{"compound": "Si–N bond-breaking reaction between HF and Si(NH2)2F-NHSiH3 (silicon nitride in the cluster approximation) under aqueous conditions", "system": "1 further explicit water, etchant at 1 mol/L, associative path", "method": "ωB97M-V/SMD//B3LYP-D4", "remark": "this method missed its lab check; probably overstates the barrier, as another protonated group would leave first; ωB97M-V's Si-N barriers are far below those from measured etch rates", "Gibbs energy barrier at 25 °C (largest rise from the reactants or any minimum reached first) [kJ/mol]": 84.6, "log10 of the Eyring rate per bond in s⁻¹ (25 °C, 1 mol/L of etchant)": -2.0}
{"compound": "reaction Ti(N(CH3)2)2(NH2)(Cp)* → Ti(N(CH3)2)(NH2)(Cp)* + N(CH3)2* on N/Ti-terminated TiN(100)", "method": "rev-vdW-DF2", "remark": "this method missed its lab check; the barrier may be too low, as DFT didn't follow the whole path", "activation barrier from the adsorbed reactant [eV]": 0.40}
{"compound": "clean NiAl(110)", "system": "surface Al atom (bonded to 6 Ni and 4 Al, and to O of the adsorbate; 0.1 Å above the adsorbate-free surface's top heavy atom; one of 4 alike) beside reacted O2 (split into 2 × O (on Al and Ni)), θ = 1.08 nm⁻²", "method": "PBEsol ΔSCF on r2SCAN+rVV10 geometries", "remark": "its lab check passed, but had no case like this; its calibration, in a metal, may not carry over; other products may be lower", "core-level Al 2p3/2 binding energy (from the Fermi level, calibrated to one measured line) [eV]": 72.73}
{"compound": "gaseous PO2F", "system": "name: fluorodioxophosphorus", "method": "ωB97X-D3(BJ)", "zero-point energy [eV]": 0.309}
{"compound": "gaseous 4-MeOC6H4NH2⁻", "system": "doublet, in loosely held pieces, anion of: 4-methoxyaniline", "method": "ωB97X-D3(BJ)", "remark": "the ion is at best metastable", "zero-point energy [eV]": 3.794}
{"compound": "aqueous [VCl2(OH)(H2O)3]⁺ ion", "system": "S = 1/2 state in an octahedral environment", "method": "ωB97M-V/SMD//B3LYP-D4 with no outer waters", "lowest Wiberg bond order from V to Cl": 0.67, "highest Wiberg bond order from V to Cl": 0.69, "Wiberg bond order from V to hydroxide": 1.38, "lowest Wiberg bond order from V to water": 0.30, "highest Wiberg bond order from V to water": 0.42}
{"compound": "amorphous In-Ga-Zn-O (In:Ga:Zn = 1:3:2)", "system": "O atom (bonded to 2 Ga and 1 Zn; 3.01 Å from the defect) at an O vacancy (charge 0; the missing O was bonded to 1 Ga and 3 Zn; nearest metals Zn at 1.4 Å, Ga at 1.6 Å, Zn at 2.0 Å, Zn at 2.0 Å and Ga at 3.1 Å)", "method": "DFT-r2SCAN", "remark": "not checked against measurements; a learned potential made the glass; with the core hole its sign may differ", "initial-state O 1s binding-energy shift (relative to its element's mean in the defect-free film) [eV]": -0.28, "initial-state O 1s binding-energy shift (relative to the same atom without the defect) [eV]": 0.14}
{"compound": "gaseous GaH3(CO)", "system": "name: carbonyltrihydridogallium", "method": "binary-encounter-Bethe (BEB) theory on Hartree-Fock orbitals with an ωB97M-V threshold", "remark": "not checked against measurements", "electron-impact ionization rate coefficient (Maxwellian electrons, kT = 2 eV) [m³/s]": 1.7e-16, "electron-impact ionization rate coefficient (Maxwellian electrons, kT = 3 eV) [m³/s]": 1.4e-15, "electron-impact ionization rate coefficient (Maxwellian electrons, kT = 5 eV) [m³/s]": 9.3e-15, "electron-impact ionization rate coefficient (Maxwellian electrons, kT = 10 eV) [m³/s]": 4.8e-14}
{"compound": "B4 ZnO", "system": "oxygen-site phosphorus, 1 × 10²⁰ cm⁻³ neutral defects, each with 1 unpaired spin", "method": "r2SCAN + T-matrix and Boltzmann transport", "remark": "this method missed its lab check; leaves out scattering by the defect's spin or reorientation; the change in the bonds probably reaches beyond the atoms calculated", "mean phonon-defect scattering rate from the force-constant change alone (1.5 THz) [ns⁻¹]": 18, "mean phonon-defect scattering rate from the force-constant change alone (2 THz) [ns⁻¹]": 62, "mean phonon-defect scattering rate from the force-constant change alone (3 THz) [ns⁻¹]": 60, "mean phonon-defect scattering rate from the force-constant change alone (4 THz) [ns⁻¹]": 48}
{"compound": "cubic Y2O3", "space_group": "Ia-3", "system": "Si on Y's site, charge -1, on the Y site with 6 O at 2.25 to 2.33 Å", "method": "DFT-r2SCAN", "Bader charge of Y (mean over 2 atoms 3.6 Å from the defect's centre) [e]": 2.20, "Bader charge of O (one atom 3.8 Å from the defect's centre) [e]": -1.46, "Bader charge of O (one atom 4.0 Å from the defect's centre) [e]": -1.46, "Bader charge of Y (mean over 2 atoms 4.1 Å from the defect's centre) [e]": 2.20}
{"compound": "tungsten carbide WC", "space_group": "P-6m2", "system": "randomly distributed substitutional Si on W sites, 6% of W sites, equivalent to 2.9 per 100 total lattice sites", "method": "DFT-PBEsol", "root-mean-square displacement of the atoms from their lattice sites [Å]": 0.03, "largest principal strain against the perfect crystal at equal volume (in any cell, uncertain by up to 2 points) [%]": 0.1}
{"compound": "the gas-phase reaction Al(Me-amd)(C2H5)2 → AlH(Me-amd)(C2H5) + C2H4", "system": "Me-amd: N,N'-dimethylacetamidinate", "method": "transition-state theory on PBE0-D3(BJ) with Lindemann falloff", "remark": "the same calculation in ωB97M-V missed its lab check on main-group rates", "log10 of the rate constant in s⁻¹ (300 °C, in 100 Pa of N2)": -5.3}
{"compound": "hydroxylated monoclinic ZrO2(-111) with 4.5 bridging OH nm⁻²", "system": "inhibitor layer of pyridine (bound by pyridine → pyridine*), A = 1.33 nm², θ = 0.8 molecules nm⁻²", "method": "transition-state theory on optB88-vdW//r2SCAN+rVV10", "remark": "r2SCAN+rVV10 missed its lab check on layers' densities and losses; this layer may not form", "log10 of the rate constant of molecular desorption in s⁻¹ (150 °C)": 4.3, "log10 of the rate constant of molecular desorption in s⁻¹ (250 °C)": 6.7, "log10 of the rate constant of molecular desorption in s⁻¹ (350 °C)": 8.4, "log10 of the rate constant of molecular desorption in s⁻¹ (450 °C)": 9.5}
{"compound": "Zr-Al compound Zr2Al", "space_group": "I4/mcm", "system": "r2SCAN-relaxed structure", "method": "PBEsol + Boltzmann transport with a constant mean free path", "remark": "the same calculation in r2SCAN missed its lab check", "apparent carrier density from the size of the mean Hall coefficient at 295 K [×10²² cm⁻³]": 3.54, "Hall mobility at 295 K per nm of mean free path [cm²/(V s)]": 1.44}
{"compound": "amorphous In2O3", "system": "O atom (bonded to 4 In at 2.15 to 2.41 Å), defect-free, quenched sample 2", "method": "LAK on r2SCAN geometries", "remark": "such values missed their lab check; a learned potential made the glass", "quadrupole coupling C_Q of ¹⁷O [MHz]": -1.82}
{"compound": "gas-phase ion-pair formation e⁻ + ZnMe(hmds) → ZnMe⁺ + hmds⁻ + e⁻", "system": "hmds: bis(trimethylsilyl)amido", "method": "r2SCAN-D4//ωB97X-D3(BJ)", "remark": "not checked against measurements", "thermochemical threshold energy at 0 K [eV]": 8.87}
{"compound": "reaction Sc(Me-amd)(Cp)* → Sc(Cp)* + Me-amd* on Al/Sc-terminated Al3Sc(111)", "system": "Me-amd: N,N'-dimethylacetamidinate", "method": "rev-vdW-DF2", "remark": "this method puts whole depositions too far uphill", "reaction energy (each species adsorbed separately) [eV]": 0.58}
{"compound": "the gas-phase reaction ZnEt2(NMe3) → ZnEt2 + NMe3", "method": "CCSD(T)//PBE0-D3(BJ)", "remark": "not checked against measurements", "bond dissociation enthalpy at 298 K [kJ/mol]": 50.0}
{"compound": "bare β-Si3N4(0001)", "system": "Cl atom (bonded to Al) of intact adsorbed AlCl3, coverage 0.67 per nm²", "method": "HSE06 ΔSCF on r2SCAN+rVV10 geometries", "remark": "not checked against measurements; the surface is metastable, as it has a lower form; at best metastable, as a reacted form is lower", "core-level Cl 2p3/2 binding-energy shift (relative to Cl bonded to Al in gaseous AlCl3) [eV]": -0.99}
{"compound": "Zn/Sn co-substituted wurtzite GaN with cation-site fractions of 16.7% Zn and 16.7% Sn", "system": "σ = 0, single SQS configuration, Ga32Zn8Sn8N48", "method": "DFT-r2SCAN", "remark": "not checked against measurements", "electromechanical coupling kt² [%]": 2.0}
{"compound": "hole-induced peroxide defect (self-trapped holes, net charge +2) in underdense amorphous InGaZnO4 (5.53 g/cm³)", "system": "on atoms within a few Å of an O site at the top of the valence band, originally bonded to Ga at 1.82 Å, Zn at 2.03 Å, In at 2.05 Å, Fermi level at the conduction band minimum, against the perfect film", "method": "DFT-HSE06", "remark": "a learned potential made the glass; not checked against measurements, and a related check on crystals missed; one site in one model", "formation energy (charge +2) [eV]": 3.06}
{"compound": "gas-phase dissociation MoO2Cl2(NMe3) → MoO2Cl(NMe3) + Cl", "method": "B2GP-PLYP-D3(BJ)//ωB97X-D3(BJ)", "remark": "not checked against measurements", "bond dissociation energy at 0 K [eV]": 3.53}
{"compound": "layered hexagonal AlN doped with 8.33 cat% Lu, held flat", "system": "-2% biaxial strain relative to the wurtzite phase's (0001) plane, one Al44Lu4N48 SQS cell", "method": "HSE06 on r2SCAN+rVV10 geometries", "remark": "not checked against measurements", "highest filled level relative to the wurtzite film's (aligned at the anions) [eV]": 1.39, "lowest empty level relative to the wurtzite film's (aligned at the anions) [eV]": 0.13}
{"compound": "wurtzite GaN", "space_group": "P63mc", "system": "Mn on Ga's site next to a vacancy of Ga, net spin 5 μB at charge 0 and 4 μB at charge -1", "method": "DFT-HSE06", "remark": "the spin is unsure; the carrier changes its orbital on the way; such barriers missed their lab check, and real ones can be far lower", "Marcus capture barrier (electron capture at charge 0) [eV]": 0.74}
{"compound": "isolated system of one neutral copper atom and one neutral cesium atom", "system": "Φ = V/V_C, with V_C the bare-nucleus Coulomb repulsion, lowest electronic state found", "method": "scalar-relativistic r2SCAN", "remark": "not checked against measurements", "screening function (1.4 Å apart)": 0.00166, "screening function (1.5 Å apart)": 0.00114, "screening function (1.6 Å apart)": 0.000774, "screening function (1.8 Å apart)": 0.000320, "screening function (2 Å apart)": 8.4e-05, "screening function (2.2 Å apart)": -4.67e-05}
{"compound": "Al(CH3)2Cl2(ads) → Al(CH3)Cl2(ads) + CH3(ads) on Al-terminated theta-CuAl2(001)", "method": "RPBE//rev-vdW-DF2", "activation barrier from the adsorbed reactant [eV]": 0.62}
{"compound": "adlayer of cod on Si-terminated IrSi(011) (axes b < a < c)", "system": "1.57 nm² cell, cod: 1,5-cyclooctadiene", "method": "RPBE//rev-vdW-DF2", "remark": "not checked against measurements", "mean adsorption energy per adsorbate (negative if bound) (0.6 per nm²) [eV]": -0.03, "mean adsorption energy per adsorbate (negative if bound) (1.3 per nm²) [eV]": 0.03, "mean adsorption energy per adsorbate (negative if bound) (1.9 per nm²) [eV]": -0.10, "mean adsorption energy per adsorbate (negative if bound) (2.5 per nm²) [eV]": -0.09, "mean adsorption energy per adsorbate (negative if bound) (3.2 per nm²) [eV]": 0.45, "mean adsorption energy per adsorbate (negative if bound) (3.8 per nm²) [eV]": 0.96}
{"compound": "Co adatom on Co(0001), ε_biax = −3%", "method": "r2SCAN+rVV10", "remark": "this method missed its lab check on metal adatoms", "adsorption energy from the free atom (negative if bound) [eV]": -3.902}
{"compound": "molybdenum silicide MoSi2", "space_group": "I4/mmm", "system": "freestanding 1.81 nm thick membrane with (110) surface orientation, made, 8 atomic planes, ordered array of 5.6 N adatoms per nm² on the upper surface", "method": "RPBE on rescaled r2SCAN geometries", "remark": "this method missed its lab check on elements' work functions", "work function (mean of the top and bottom faces) [eV]": 4.40}
{"compound": "amorphous In-Ga-Zn-O (In:Ga:Zn = 2:1:1)", "system": "O atom (neighbours Zn at 1.96 Å (which has 4 O), In at 2.09 Å (6 O), In at 2.10 Å (6 O)), quenched sample no. 2, free of defects", "method": "LAK ΔSCF on r2SCAN geometries", "remark": "not checked against measurements; a learned potential made the glass", "core-level O 1s binding-energy shift (relative to its element's mean in the defect-free film) [eV]": -0.69}
{"compound": "pristine W(110)", "system": "reaction Hf(OtBu)4 → C16H35HfO4* + H* (by C-H scission; Hf(OtBu)4 = tetrakis(tert-butoxo)hafnium) at a full inhibitor layer of bis(dimethylamino)dimethylsilane (bound by SiMe2(NMe2)2 → SiC4H12N* + C2H6N*; 1.3 per nm²), less one molecule per cell,, lateral cell area: 1.48 nm²", "method": "r2SCAN+rVV10", "Bader charge of the reacting W atom at the transition state [e]": 0.25, "Bader charge of the reacting C atom at the transition state [e]": -0.26, "Bader charge of the reacting H atom at the transition state [e]": -0.13}
{"compound": "gas-phase dissociative electron attachment e⁻ + SeCl(NEtMe) → SeCl + NEtMe⁻", "method": "PBE0-D3(BJ)//ωB97X-D3(BJ)", "remark": "not checked against measurements", "thermochemical threshold energy at 0 K [eV]": 1.77}